Relaxed structures from a DFT study of HCOO adsorbed on Ru(0001) precovered with 2.9 tmm per nm²

They can include metastable forms and reference structures, such as a clean host or a free molecule. Learned potentials proposed many of the starting structures, and made any amorphous part.

A slab (C13H19O2Ru64), relaxed in rev-vdW-DF2 with the first 32 atoms held:
98
Lattice="10.8425 0 0 -5.4212 9.3898 0 0 0 22.5" pbc="T T F"
Ru 0 1.565 6
Ru 2.711 1.565 6
Ru 5.421 1.565 6
Ru 8.132 1.565 6
Ru -1.355 3.912 6
Ru 1.355 3.912 6
Ru 4.066 3.912 6
Ru 6.777 3.912 6
Ru -2.711 6.26 6
Ru 0 6.26 6
Ru 2.711 6.26 6
Ru 5.421 6.26 6
Ru -4.066 8.607 6
Ru -1.355 8.607 6
Ru 1.355 8.607 6
Ru 4.066 8.607 6
Ru 1.355 0.783 8.138
Ru 4.066 0.783 8.138
Ru 6.777 0.783 8.138
Ru 9.487 0.783 8.138
Ru 0 3.13 8.138
Ru 2.711 3.13 8.138
Ru 5.421 3.13 8.138
Ru 8.132 3.13 8.138
Ru -1.355 5.477 8.138
Ru 1.355 5.477 8.138
Ru 4.066 5.477 8.138
Ru 6.777 5.477 8.138
Ru -2.711 7.825 8.138
Ru 0 7.825 8.138
Ru 2.711 7.825 8.138
Ru 5.421 7.825 8.138
Ru 4.077 8.614 10.246
Ru 0 1.566 10.283
Ru 2.709 1.563 10.271
Ru 5.412 1.57 10.258
Ru 8.144 1.558 10.261
Ru -1.352 3.898 10.251
Ru 1.364 3.896 10.284
Ru 4.065 3.896 10.276
Ru 6.785 3.903 10.268
Ru 2.712 6.249 10.261
Ru -2.699 6.262 10.268
Ru 0.003 6.259 10.261
Ru 5.425 6.262 10.261
Ru -4.062 8.607 10.274
Ru -1.36 8.604 10.288
Ru 1.344 8.608 10.254
Ru 4.11 0.772 12.347
Ru 6.784 0.812 12.289
Ru -1.315 5.51 12.337
Ru 1.375 5.467 12.292
Ru 4.097 5.488 12.315
Ru 6.783 5.47 12.288
Ru 0.004 7.831 12.299
Ru 2.638 7.797 12.328
Ru 5.366 7.758 12.312
Ru 1.329 0.747 12.36
Ru 9.44 0.736 12.365
Ru 0.01 3.139 12.369
Ru 2.717 3.118 12.38
Ru 5.456 3.149 12.353
Ru 8.144 3.153 12.362
Ru -2.747 7.817 12.352
C 4.559 7.137 14.258
H 4.23 6.077 14.441
C 3.413 8.058 14.403
C 9.03 0.125 14.455
O 1.268 0.456 14.468
C 4.464 0.911 14.465
C 4.256 2.35 14.488
C 2.949 2.955 14.531
C 5.42 3.185 14.507
C -0.025 3.38 14.518
C 8.324 3.594 14.477
C -1.204 4.201 14.482
C -1.095 5.634 14.491
C 2.095 7.494 14.454
O -3.051 7.875 14.466
H 5.49 0.632 14.756
H 7.548 4.293 14.809
H -0.129 6.03 14.822
H 2.019 6.44 14.754
H 1.276 8.118 14.829
H 9.958 0.449 14.942
H 8.155 0.642 14.875
H 2.153 2.315 14.905
H -0.135 2.38 14.947
H 6.301 2.688 14.907
H 0.853 3.91 14.888
H 5.283 4.198 14.903
H -1.946 6.187 14.891
H 5.431 7.304 14.906
H 3.737 0.298 14.995
H 8.274 2.634 15.005
H 2.945 3.963 14.966
C -3.648 8.834 15.036
H -3.743 8.782 16.139

A slab (C13H19O2Ru64), relaxed in rev-vdW-DF2 with the first 32 atoms held:
98
Lattice="10.8425 0 0 -5.4212 9.3898 0 0 0 22.5" pbc="T T F"
Ru 0 1.565 6
Ru 2.711 1.565 6
Ru 5.421 1.565 6
Ru 8.132 1.565 6
Ru -1.355 3.912 6
Ru 1.355 3.912 6
Ru 4.066 3.912 6
Ru 6.777 3.912 6
Ru -2.711 6.26 6
Ru 0 6.26 6
Ru 2.711 6.26 6
Ru 5.421 6.26 6
Ru -4.066 8.607 6
Ru -1.355 8.607 6
Ru 1.355 8.607 6
Ru 4.066 8.607 6
Ru 1.355 0.783 8.138
Ru 4.066 0.783 8.138
Ru 6.777 0.783 8.138
Ru 9.487 0.783 8.138
Ru 0 3.13 8.138
Ru 2.711 3.13 8.138
Ru 5.421 3.13 8.138
Ru 8.132 3.13 8.138
Ru -1.355 5.477 8.138
Ru 1.355 5.477 8.138
Ru 4.066 5.477 8.138
Ru 6.777 5.477 8.138
Ru -2.711 7.825 8.138
Ru 0 7.825 8.138
Ru 2.711 7.825 8.138
Ru 5.421 7.825 8.138
Ru 4.077 8.614 10.246
Ru 0 1.566 10.283
Ru 2.709 1.563 10.27
Ru 5.412 1.57 10.258
Ru 8.144 1.558 10.26
Ru -1.352 3.898 10.251
Ru 1.363 3.897 10.283
Ru 4.065 3.896 10.276
Ru 6.785 3.903 10.268
Ru 2.712 6.25 10.261
Ru -2.699 6.262 10.267
Ru 0.003 6.259 10.261
Ru 5.425 6.262 10.261
Ru -4.062 8.607 10.275
Ru -1.36 8.604 10.288
Ru 1.344 8.608 10.254
Ru 4.11 0.773 12.346
Ru 6.784 0.813 12.289
Ru -1.315 5.511 12.337
Ru 1.374 5.468 12.291
Ru 4.097 5.488 12.315
Ru 6.783 5.471 12.288
Ru 0.004 7.832 12.299
Ru 2.638 7.798 12.328
Ru 5.366 7.759 12.312
Ru 1.329 0.748 12.36
Ru 9.44 0.737 12.365
Ru 0.009 3.139 12.369
Ru 2.716 3.118 12.379
Ru 5.456 3.15 12.353
Ru 8.144 3.154 12.361
Ru -2.746 7.817 12.352
C 4.562 7.144 14.26
H 4.232 6.085 14.444
C 3.416 8.066 14.403
C 9.031 0.132 14.455
O 1.271 0.457 14.468
C 4.467 0.914 14.465
C 4.255 2.353 14.488
C 2.948 2.955 14.53
C 5.418 3.19 14.508
C -0.03 3.38 14.518
C 8.32 3.604 14.475
C -1.206 4.206 14.481
C -1.09 5.639 14.491
C 2.099 7.501 14.456
O -3.048 7.876 14.466
H 5.493 0.637 14.755
H 7.546 4.308 14.804
H -0.12 6.029 14.818
H 2.023 6.448 14.756
H 1.279 8.125 14.83
H 9.959 0.456 14.943
H 8.156 0.649 14.875
H 2.152 2.315 14.904
H -0.147 2.381 14.947
H 6.299 2.696 14.909
H 0.85 3.905 14.89
H 5.277 4.203 14.903
H -1.936 6.197 14.892
H 5.433 7.314 14.907
H 3.741 0.3 14.994
H 8.264 2.646 15.005
H 2.941 3.964 14.966
C -3.645 8.835 15.036
H -3.74 8.784 16.139

A slab (C13H19O2Ru64), relaxed in rev-vdW-DF2 with the first 32 atoms held:
98
Lattice="10.8425 0 0 -5.4212 9.3898 0 0 0 22.5" pbc="T T F"
Ru 0 1.565 6
Ru 2.711 1.565 6
Ru 5.421 1.565 6
Ru 8.132 1.565 6
Ru -1.355 3.912 6
Ru 1.355 3.912 6
Ru 4.066 3.912 6
Ru 6.777 3.912 6
Ru -2.711 6.26 6
Ru 0 6.26 6
Ru 2.711 6.26 6
Ru 5.421 6.26 6
Ru -4.066 8.607 6
Ru -1.355 8.607 6
Ru 1.355 8.607 6
Ru 4.066 8.607 6
Ru 1.355 0.783 8.138
Ru 4.066 0.783 8.138
Ru 6.777 0.783 8.138
Ru 9.487 0.783 8.138
Ru 0 3.13 8.138
Ru 2.711 3.13 8.138
Ru 5.421 3.13 8.138
Ru 8.132 3.13 8.138
Ru -1.355 5.477 8.138
Ru 1.355 5.477 8.138
Ru 4.066 5.477 8.138
Ru 6.777 5.477 8.138
Ru -2.711 7.825 8.138
Ru 0 7.825 8.138
Ru 2.711 7.825 8.138
Ru 5.421 7.825 8.138
Ru 4.065 8.595 10.246
Ru 0.01 1.569 10.261
Ru 2.724 1.575 10.276
Ru 5.412 1.571 10.258
Ru 8.125 1.575 10.254
Ru -1.353 3.911 10.261
Ru 1.374 3.914 10.284
Ru 4.067 3.915 10.27
Ru 6.777 3.919 10.288
Ru -2.706 6.25 10.268
Ru 0.014 6.264 10.251
Ru 2.71 6.26 10.283
Ru 5.424 6.258 10.274
Ru -4.065 8.604 10.261
Ru -1.343 8.606 10.268
Ru 1.367 8.601 10.26
Ru 1.361 0.751 12.316
Ru 6.754 0.762 12.289
Ru 9.475 0.86 12.327
Ru 0.018 3.119 12.292
Ru 5.452 3.098 12.346
Ru 8.128 3.124 12.299
Ru -1.363 5.427 12.337
Ru -2.701 7.824 12.288
Ru 5.451 7.907 12.312
Ru 4.066 0.744 12.353
Ru 2.724 3.132 12.38
Ru 1.352 5.466 12.369
Ru 4.084 5.519 12.36
Ru 6.766 5.514 12.352
Ru -0.014 7.804 12.361
Ru 2.728 7.89 12.365
C 5.587 8.92 14.255
C 9.636 0.062 14.402
H 0.919 0.345 14.439
C 4.017 0.76 14.507
C 9.466 1.485 14.454
C 4.157 2.186 14.488
C 5.509 2.724 14.466
C 2.982 3.016 14.531
C -1.359 5.175 14.491
C 1.128 5.381 14.518
O 4.308 5.72 14.468
O 6.565 5.75 14.466
C -0.174 5.989 14.482
C -0.308 7.431 14.477
C 3.052 8.553 14.454
H 8.516 1.882 14.828
H 6.263 1.976 14.757
H -0.502 2.078 14.753
H -1.217 4.141 14.822
H -1.303 7.752 14.807
H 4.887 0.246 14.907
H 3.07 0.373 14.903
H 3.138 4.025 14.904
H 1.11 4.357 14.89
H -2.264 5.633 14.891
H 1.937 5.98 14.945
H 3.237 7.588 14.942
H 5.878 8.082 14.904
H 2.166 9.051 14.875
H 2.106 2.516 14.967
H 5.676 3.661 14.994
C 5.436 5.788 15.036
H 0.496 7.955 15.005
H 5.433 5.897 16.138

A slab (C13H19O2Ru64), relaxed in rev-vdW-DF2 with the first 32 atoms held:
98
Lattice="10.8425 0 0 -5.4212 9.3898 0 0 0 22.5" pbc="T T F"
Ru 0 1.565 6
Ru 2.711 1.565 6
Ru 5.421 1.565 6
Ru 8.132 1.565 6
Ru -1.355 3.912 6
Ru 1.355 3.912 6
Ru 4.066 3.912 6
Ru 6.777 3.912 6
Ru -2.711 6.26 6
Ru 0 6.26 6
Ru 2.711 6.26 6
Ru 5.421 6.26 6
Ru -4.066 8.607 6
Ru -1.355 8.607 6
Ru 1.355 8.607 6
Ru 4.066 8.607 6
Ru 1.355 0.783 8.138
Ru 4.066 0.783 8.138
Ru 6.777 0.783 8.138
Ru 9.487 0.783 8.138
Ru 0 3.13 8.138
Ru 2.711 3.13 8.138
Ru 5.421 3.13 8.138
Ru 8.132 3.13 8.138
Ru -1.355 5.477 8.138
Ru 1.355 5.477 8.138
Ru 4.066 5.477 8.138
Ru 6.777 5.477 8.138
Ru -2.711 7.825 8.138
Ru 0 7.825 8.138
Ru 2.711 7.825 8.138
Ru 5.421 7.825 8.138
Ru 5.436 6.256 10.247
Ru 5.425 1.547 10.258
Ru 0.009 1.565 10.268
Ru 2.708 1.553 10.286
Ru 8.132 1.567 10.269
Ru -1.364 3.916 10.25
Ru 1.359 3.906 10.261
Ru 4.064 3.894 10.253
Ru 6.781 3.913 10.259
Ru -2.706 6.252 10.283
Ru -0.004 6.266 10.283
Ru 2.706 6.257 10.262
Ru -4.061 8.603 10.274
Ru -1.352 8.595 10.27
Ru 1.343 8.606 10.274
Ru 4.077 8.601 10.261
Ru 4.077 0.821 12.345
Ru 9.484 0.787 12.29
Ru 0.046 3.146 12.335
Ru 2.715 3.123 12.298
Ru 5.447 3.116 12.288
Ru 4.007 5.419 12.328
Ru 1.357 5.495 12.293
Ru 2.741 7.845 12.315
Ru 5.34 7.801 12.311
Ru 1.329 0.748 12.351
Ru 6.81 0.796 12.356
Ru 8.158 3.126 12.363
Ru -1.342 5.478 12.37
Ru 6.715 5.45 12.363
Ru -2.752 7.816 12.359
Ru -0.005 7.831 12.379
C 4.388 7.421 14.251
C 4.609 5.965 14.4
H 3.304 7.666 14.43
C 5.51 0.162 14.488
O 1.222 0.463 14.466
C 6.814 0.755 14.511
C 4.367 1.061 14.465
C 8.626 3.058 14.479
C 0.262 3.28 14.49
C -1.037 3.896 14.483
C 3.461 5.109 14.454
C -1.165 5.328 14.52
C 5.967 5.404 14.451
O -3.051 7.909 14.466
C -0.04 8.118 14.528
H 8.846 2.036 14.808
H 4.636 2.089 14.759
H 1.085 3.924 14.82
H 3.588 4.088 14.831
H 2.51 5.572 14.751
H 7.623 0.131 14.908
H 6.822 1.767 14.908
H 0.322 2.268 14.89
H 5.978 4.388 14.872
H -2.089 5.726 14.948
H -0.27 5.827 14.892
H 6.714 6.046 14.935
H -0.993 7.748 14.898
H 4.963 8.09 14.905
H 3.471 0.735 14.99
H 7.769 3.491 15.007
H 0.829 7.61 14.968
C -3.672 8.853 15.035
H -3.766 8.795 16.137
